Computed values

## CoCp(CO)2 adsorbed on Si-terminated CoSi2(111) precovered with 1.3 Co(Cp) per nm², 1.49 nm² cell
RPBE//rev-vdW-DF2 results
remark: the same calculation in rev-vdW-DF2 missed its lab check on clean surfaces; an adsorbed state may be short-lived
E_ads (negative if bound): 0.56 eV
coverage-induced change in adsorption energy from the clean surface (positive if weaker): 0.51 eV

## (2,4-dimethylpentadienyl)(ethylcyclopentadienyl)ruthenium adsorbed on amorphous Al2O3 with 7.2 OH per nm², undissociated, 0.90 molecules/nm²
rev-vdW-DF2//r²SCAN+rVV10 results
remark: not checked against measurements; one small patch, and a learned potential made the glass; the surface is metastable, as it has a lower form
adsorption energy E_ads (negative = exothermic): -1.15 eV

## SiHF₃/Ru(0001) adsorption system
rev-vdW-DF2 results
remark: this method missed its lab check
E_ads (negative if bound): -0.21 eV
formation energy referenced to gas-phase HF, SiH₄ and H₂: -4.12 eV

## AlCl₃ on hydroxylated m-ZrO₂ (-111) with 2.3 on-top OH, 2.3 bridging OH and 2.3 co-adsorbed H₂O molecules per nm², undissociated, 0.75 molecules/nm²
ωB97M-V//r²SCAN+rVV10 results
remark: not checked against measurements; distant slab atoms move, so it may depend on the cell's size; counts from the monomer, though the vapour can be largely dimers; a bond of the surface opens
adsorption energy E_ads (negative = exothermic): -3.52 eV

## iPrOH adsorbed on Si(100)-(2×1), with one H on each dimer atom, coverage 0.85 per nm², intact
HSE06-D3//r²SCAN+rVV10 results
remark: not checked against measurements
adsorption energy E_ads (negative = exothermic): -0.37 eV

## monomeric trimethylaluminum on bare Cu(111), undissociated, 1.14 molecules/nm²
r²SCAN+rVV10 results
remark: this method missed its lab check; counts from the monomer, though the vapour can be largely dimers
adsorption energy E_ads (negative = exothermic): -1.10 eV

## SiF4 adsorbed on 4H-SiC(0001), with one H on each top Si atom, coverage 1.02 per nm², intact
RPBE-D3//r²SCAN+rVV10 results
remark: not checked against measurements
adsorption energy E_ads (negative = exothermic): -0.17 eV

## SO₂ adsorbed on hydroxylated α-cristobalite SiO₂(101) with 4.9 single Si–OH groups per nm², undissociated, 0.61 molecules/nm²
r²SCAN+rVV10 results
remark: this method missed its lab check
adsorption energy E_ads (negative = exothermic): -0.54 eV

## NH₂ on clean GaN(10-10), undissociated, 1.01 molecules/nm²
RPBE-D3//r²SCAN+rVV10 results
remark: not checked against measurements
adsorption energy E_ads (negative = exothermic): -1.98 eV

## SiCl₄ on aminated m-HfO₂(001) with 3.8 nm⁻² of bridging NH₂ and 3.8 nm⁻² of bridging OH, undissociated, 0.95 molecules/nm²
ωB97M-V//r²SCAN+rVV10 results
remark: not checked against measurements; the surface is metastable, as it has a lower form
adsorption energy E_ads (negative = exothermic): -1.50 eV

## AsH₃ on AlN(0001) with 75% of top Al sites capped by NH₂ and 25% by NH₃, undissociated, 1.00 molecules/nm²
r²SCAN+rVV10 in VASP results
remark: not checked against measurements; the slab has an unscreened polarization field
adsorption energy E_ads (negative = exothermic): -0.24 eV

## RuCpEt(CO)2 adsorbed on Si0.5Ge0.5(100)-(2×1), with one H on each dimer atom, undissociated, 0.82 molecules/nm²
RPBE-D3//r²SCAN+rVV10 results
remark: not checked against measurements; one random arrangement of the alloy
adsorption energy E_ads (negative = exothermic): -0.49 eV

## MoO₂Cl₂* on Zn-precovered Mo(110), 14.3 Zn nm⁻², simulation cell of 1.12 nm² in the surface plane
r²SCAN+rVV10//rev-vdW-DF2 results
remark: the same calculation in rev-vdW-DF2 missed its lab check on clean surfaces
E_ads (negative if bound): -1.79 eV

## HI adspecies on the Si termination of TaSi₂(10-12)
rev-vdW-DF2 results
remark: this method missed its lab check
E_ads (negative if bound): -0.33 eV

## Hf(NEtMe)4 adsorbed on bare β-Ga2O3(010), coverage 0.49 per nm², intact
rev-vdW-DF2//r²SCAN+rVV10 results
remark: not checked against measurements; partly dissociated, with a bond stretched by over 18%; the surface is metastable, as it has a lower form; a bond of the surface opens
adsorption energy E_ads (negative = exothermic): -4.40 eV

## Si(nPr)Cl3 adsorbed on β-Si3N4(0001) with 6.0 NH2 and 6.0 NH per nm², undissociated, 0.67 molecules/nm²
HSE06-D3//r²SCAN+rVV10 results
remark: not checked against measurements
adsorption energy E_ads (negative = exothermic): -0.64 eV

## pyridine adsorbed on bare InP(110), coverage 0.68 per nm², intact
ωB97M-V//r²SCAN+rVV10 results
remark: the same calculation in r2SCAN+rVV10 missed its lab check
adsorption energy E_ads (negative = exothermic): -1.35 eV

## tricarbonyl(1,3-cyclohexadiene)ruthenium adsorbed on diamond(100)-(2×1), with one H on each dimer atom, undissociated, 0.99 molecules/nm²
r²SCAN+rVV10 results
remark: not checked against measurements
adsorption energy E_ads (negative = exothermic): -0.55 eV

## NH₃/Rh(211) adsorption system
r²SCAN+rVV10//rev-vdW-DF2 results
remark: the same calculation in rev-vdW-DF2 missed its lab check; the slab's lower magnetic state isn't used
E_ads (negative if bound): -1.32 eV

## NO adsorbed on Ni/Si-terminated NiSi(010) (axes b < a < c)
optB88-vdW//rev-vdW-DF2 results
remark: the same calculation in rev-vdW-DF2 missed its lab check
E_ads (negative if bound): -2.64 eV
formation energy referenced to gas-phase NH₃, H₂O and H₂: 1.46 eV

## H2O adsorbed on bare TiN(111), ending in Ti, coverage 1.08 per nm², intact
r²SCAN+rVV10 results
remark: this method missed its lab check; the slab's magnetism is unchecked; the slab's magnetism is probably much exaggerated; at best metastable, as a reacted form is lower in r2SCAN+rVV10
adsorption energy E_ads (negative = exothermic): -0.89 eV

## AlMe3 adsorbed on bare rutile GeO2(110), undissociated, 0.93 molecules/nm²
rev-vdW-DF2//r²SCAN+rVV10 results
remark: not checked against measurements; the gap nearly closes, so it's sensitive to the cell and method; depends on the slab's thickness; counts from the monomer, though the vapour can be largely dimers; at best metastable, as a reacted form is lower in r2SCAN+rVV10
adsorption energy E_ads (negative = exothermic): -1.11 eV

## SiMe3(NMe2) adsorbed on Ge(100)-(2×1), with one OH and one H on each dimer, and every OH on the same side of the row, undissociated, 0.78 molecules/nm²
rev-vdW-DF2//r²SCAN+rVV10 results
remark: not checked against measurements
adsorption energy E_ads (negative = exothermic): -0.82 eV

## surface-bound NH₃ on silicon-terminated tetragonal MoSi₂(112)
r²SCAN+rVV10//rev-vdW-DF2 results
remark: the same calculation in rev-vdW-DF2 missed its lab check
E_ads (negative if bound): -1.09 eV

## Ir(MeCp)(cod) adsorbed on Ir(211) precovered with 7.7 O per nm², 1.82 nm² cell, cod: 1,5-cyclooctadiene
optB88-vdW//rev-vdW-DF2 results
remark: the same calculation in rev-vdW-DF2 missed its lab check on clean surfaces; an adsorbed state may be short-lived
E_ads (negative if bound): -2.60 eV

## CoCp(CO)2 adsorbed on fluorinated wurtzite ZnO(10-10), with 11.9 F per nm², undissociated, 0.75 molecules/nm²
RPBE-D3//r²SCAN+rVV10 results
remark: not checked against measurements; the surface is metastable, as it has a lower form; a bond of the surface opens
adsorption energy E_ads (negative = exothermic): -1.09 eV

## tBuNH2 adsorbed on a free monolayer of MoS2, undissociated, 0.72 molecules/nm²
HSE06-D3//r²SCAN+rVV10 results
remark: not checked against measurements
adsorption energy E_ads (negative = exothermic): -0.48 eV

## SiMe3Cl adsorbed on hydroxylated bixbyite Y2O3(111), with 3.1 bridging OH per nm², undissociated, 0.52 molecules/nm²
r²SCAN+rVV10 results
remark: not checked against measurements; at best metastable, as a reacted form is lower in r2SCAN+rVV10
adsorption energy E_ads (negative = exothermic): -0.75 eV

## surface-bound WOI on silicon-terminated tetragonal WSi₂(112)
RPBE//rev-vdW-DF2 results
remark: the same calculation in rev-vdW-DF2 missed its lab check
E_ads (negative if bound): -5.05 eV
formation energy relative to W(s), HI(g), H₂O(g) and H₂(g): -1.66 eV

## AlMe3 adsorbed on bare Pd(111), coverage 0.95 per nm², intact
rev-vdW-DF2 results
remark: the same calculation in r2SCAN+rVV10 missed its lab check; partly dissociated, with a bond stretched by over 18%; counts from the monomer, though the vapour can be largely dimers
adsorption energy E_ads (negative = exothermic): -2.02 eV

## HCl/h-BN (freestanding monolayer), undissociated, 0.74 molecules/nm²
ωB97M-V//r²SCAN+rVV10 results
remark: not checked against measurements
adsorption energy E_ads (negative = exothermic): -0.17 eV

## atomic S adsorbed on hydroxylated anatase TiO2(001), with 4.7 terminal OH per nm², coverage 0.78 per nm²
RPBE-D3//r²SCAN+rVV10 results
remark: not checked against measurements; the real surface's reconstruction is left out
adsorption energy E_ads (negative = exothermic): -1.38 eV